First-principles data

Crystal  Symmetry  System  Functional  Density of states N(E) averaged over approximately EF ± 0.4 eV [states/eV per atom]
tetragonal Al₆BaPt  P4/mmm, No. 123  -  GGA-PBEsol  0.284
tetragonal InSc  P4/mmm, No. 123  substitutional Hf impurity at the Sc site (Hf_Sc), 1 in 16  GGA-PBEsol  0.872
tetragonal FPRhSr  P4/nmm, No. 129  substitutional In impurity at the Rh site (In_Rh), 1 in 8  r²SCAN  0.352
epsilon-FeSi-type NiSi  -  substitutional Co impurity at the Ni site (Co_Ni), 6.25% Co  DFT-LDA  0.350